DFT results

crystal & space group & case & theory & remark & result \\
\hline
α-Ga2O3 & - & Ce_{Ga}, chemical potentials referenced to the elemental phases & rev-vdW-DF2 with HSE06 band edges & not checked against measurements & formation energy ΔE_f with the Fermi level at the center of the bandgap -2.84 eV; most stable charge state with the Fermi level at midgap 1 e \\
zinc-blende CdTe & F-43m & Nb_{Cd}, chemical potentials referenced to the elemental phases & r2SCAN+rVV10 with HSE06 band edges & not checked against measurements & formation energy ΔE_f with the Fermi level at the center of the bandgap 1.59 eV; most stable charge state with the Fermi level at midgap 1 e \\
hawleyite (CdS) & - & Li_{i}, chemical potentials referenced to the elemental phases & r2SCAN with HSE06 band edges & a lower state may be missing; not checked against measurements & formation energy ΔE_f with the Fermi level at the center of the bandgap -1.82 eV; most stable charge state with the Fermi level at midgap 1 e \\
MgZnSe2 & P-4m2 & Sr on Zn's site, an ordered alloy, with the pure elements as reservoirs & HSE06 & not checked against measurements & formation energy ΔE_f with the Fermi level at the center of the bandgap -1.34 eV; most stable charge state with the Fermi level at midgap 0.00 e; formation energy at the VBM for charge state 0 -1.34 eV \\
ordered Ga0.875Al0.125As & F-43m & Bi at the Al position, ordered structure, atoms exchanged with the bulk elements & HSE06 & not checked against measurements & formation energy ΔE_f with the Fermi level at the center of the bandgap 2.98 eV; most stable charge state with the Fermi level at midgap 1 e; formation energy at the VBM for charge state +2 1.82 eV; formation energy at the VBM for charge state +1 2.23 eV; formation energy at the VBM for charge state 0 3.15 eV \\
hexagonal CdSe & - & vanadium on the Cd site, chemical potentials referenced to the elemental phases & HSE06 & a hybrid suits this metal reservoir poorly; not checked against measurements & formation energy ΔE_f with the Fermi level at the center of the bandgap -0.83 eV; most stable charge state with the Fermi level at midgap 1 e; formation energy at the VBM for charge state +1 -1.63 eV; formation energy at the VBM for charge state 0 -0.36 eV \\
cubic ordered In0.75Al0.25As & P-43m & Sc_{In}, ordered alloy, chemical potentials referenced to the elemental phases & r2SCAN+rVV10 with HSE06 band edges & not checked against measurements & formation energy ΔE_f with the Fermi level at the center of the bandgap -1.20 eV; most stable charge state with the Fermi level at midgap 0.00 e \\
cubic ordered ZnSe0.25S0.75 & P-43m & Sn_{Zn}, ordered alloy, chemical potentials referenced to the elemental phases & HSE06 & not checked against measurements & formation energy ΔE_f with the Fermi level at the center of the bandgap 2.59 eV; most stable charge state with the Fermi level at midgap 1 e; formation energy at the VBM for charge state +2 -0.39 eV; formation energy at the VBM for charge state +1 1.08 eV; formation energy at the VBM for charge state 0 2.62 eV \\
cubic ordered In0.25Al0.75As & P-43m & Ti_{Al}, ordered alloy, chemical potentials referenced to the elemental phases & HSE06 & a hybrid suits this metal reservoir poorly; not checked against measurements & formation energy ΔE_f with the Fermi level at the center of the bandgap 0.45 eV; most stable charge state with the Fermi level at midgap 0.00 e; formation energy at the VBM for charge state +1 -0.06 eV; formation energy at the VBM for charge state 0 0.45 eV; formation energy at the VBM for charge state -1 2.04 eV \\
zinc-blende GaSb & F-43m & Pb on Ga's site, with the pure elements as reservoirs & r2SCAN+rVV10 with HSE06 band edges & an unsure finite-size correction; not checked against measurements & formation energy ΔE_f with the Fermi level at the center of the bandgap 1.25 eV; most stable charge state with the Fermi level at midgap 1 e \\
monoclinic Al7BN8 & Cm & Pt_{Al}, chemically ordered alloy, 4b position with a first shell of 4 N at a mean radius of 1.90 Å, each μ fixed at its elemental-phase value & r2SCAN with HSE06 band edges & not checked against measurements & formation energy ΔE_f with the Fermi level at the center of the bandgap 6.56 eV; most stable charge state with the Fermi level at midgap 0.00 e \\
ferroelectric TaLiO3 & - & Bi_{Ta}, chemical potentials referenced to the elemental phases & r2SCAN with HSE06 band edges & not checked against measurements & formation energy ΔE_f with the Fermi level at the center of the bandgap 8.29 eV; most stable charge state with the Fermi level at midgap 0.00 e \\